We ran PBEsol, quasi-harmonic to first order on ZrNiBi (F-43m, no. 216) and found that its DFT-PBEsol average linear TEC in the range 300–1000 K is 12.7 ppm/K, its mean linear thermal expansivity at 300 K calculated with the PBEsol functional is 12.1 ppm/K and its mode-averaged Grüneisen parameter at 300 K calculated with the PBEsol functional is 2.03. When CsCl-type TmTl is calculated with PBEsol, quasi-harmonic to first order, the DFT-PBEsol average linear TEC in the range 300–1000 K is 17.7 ppm/K, the mean linear thermal expansivity at 300 K calculated with the PBEsol functional is 17.5 ppm/K and the mode-averaged Grüneisen parameter at 300 K calculated with the PBEsol functional is 2.01. We ran PBEsol, quasi-harmonic to first order on Ni3InAs (Pbcm, no. 57) and found that its DFT-PBEsol average linear TEC in the range 300–1000 K is 15.0 ppm/K, its mean linear thermal expansivity at 300 K calculated with the PBEsol functional is 14.3 ppm/K, its mode-averaged Grüneisen parameter at 300 K calculated with the PBEsol functional is 2.26 and its PBEsol thermal pressure coefficient at 300 K is 6.61 MPa/K. We ran PBEsol, quasi-harmonic to first order on ScPdSn (P-62c) and found that its DFT-PBEsol average linear TEC in the range 300–1000 K is 12.3 ppm/K, its mean linear thermal expansivity at 300 K calculated with the PBEsol functional is 11.8 ppm/K, its mode-averaged Grüneisen parameter at 300 K calculated with the PBEsol functional is 1.89 and its PBEsol thermal pressure coefficient at 300 K is 3.97 MPa/K. We ran PBEsol, quasi-harmonic to first order on HoAs (Fm-3m, no. 225) and found that its DFT-PBEsol average linear TEC in the range 300–1000 K is 10.0 ppm/K, its mean linear thermal expansivity at 300 K calculated with the PBEsol functional is 9.8 ppm/K, its mode-averaged Grüneisen parameter at 300 K calculated with the PBEsol functional is 1.44 and its PBEsol thermal pressure coefficient at 300 K is 2.47 MPa/K. When NbSiSb (P4/nmm, no. 129) is calculated with PBEsol, quasi-harmonic to first order, the DFT-PBEsol average linear TEC in the range 300–1000 K is 8.4 ppm/K, the mean linear thermal expansivity at 300 K calculated with the PBEsol functional is 7.8 ppm/K and the mode-averaged Grüneisen parameter at 300 K calculated with the PBEsol functional is 1.61. When Ti2ReB2 (P4/mbm) is calculated with PBEsol, quasi-harmonic to first order, the DFT-PBEsol average linear TEC in the range 300–1000 K is 6.7 ppm/K, the mean linear thermal expansivity at 300 K calculated with the PBEsol functional is 5.4 ppm/K and the mode-averaged Grüneisen parameter at 300 K calculated with the PBEsol functional is 1.48.